[rev-vdW-DF2//r2SCAN+rVV10] OH-terminated a-SiO2, 4.1 OH/nm², etch step (*O)2SiF2 + HF(g) → (*O)SiF3 + *OH (HF breaking the Si-O back bond; once the site has reacted with 1 HF), four-coordinate silicon site, initial bond distances 1.57 and 1.58 Å to fluorine, 1.59 and 1.61 Å to oxygen, 1.45 nm² cell (remark: r2SCAN+rVV10 missed its lab check on barriers; one patch of a glass that a learned potential made; one site of one small amorphous model; the surface is metastable, as it has a lower form): activation barrier relative to the adsorbed state = 1.32 eV, transition state energy with respect to the separated reactants = 0.71 eV, activation energy of the reverse reaction = 1.34 eV
[rev-vdW-DF2//r2SCAN+rVV10] Si(100)-2×1:H, with a single H on every dimer atom, reaction Mo(MeCp)(CO)2(NO) → Mo(CO)2(NO)* + MeCp* (opening one of the surface's Si-Si bonds; Mo(MeCp)(CO)2(NO) = dicarbonyl(methylcyclopentadienyl)(nitrosyl)molybdenum), cell footprint 1.18 nm² (remark: r2SCAN+rVV10 missed its lab check on barriers; a lower path may exist): activation energy from the adsorbed state = 2.71 eV, ETS relative to the separated reactants = 2.18 eV